Task: estimate the r²SCAN+rVV10 result for Ba2SrIr in #71.
Answer: incompressibility 15 GPa

Q: What does r2SCAN give for Chevrel-phase Mo3S4?
A: The absorption cross section per unit volume of a small sphere in water from 400 to 700 nm is 12 μm²/μm³ and the absorption cross section per unit volume of a small sphere in water from 700 to 1350 nm is 5.1 μm²/μm³.

Q: What does r2SCAN give for Bi14O20(SeO4) in P1?
A: The number of electrons in occupied 6s states per Bi atom is 1.7, the centre of gravity of the occupied Bi 6s states with respect to the top of the valence band is -8.02 eV, the number of electrons in occupied 6p states per Bi atom is 1.4, the centre of gravity of the occupied Bi 6p states with respect to the top of the valence band is -3.23 eV, the number of electrons in occupied 4p states per Se atom is 1.4 and the centre of gravity of the occupied Se 4p states with respect to the top of the valence band is -6.12 eV.

Task: estimate the r²SCAN+rVV10 result for K2PbNp3S8 in R3m.
Answer: formation energy from the elements -1.6 eV/atom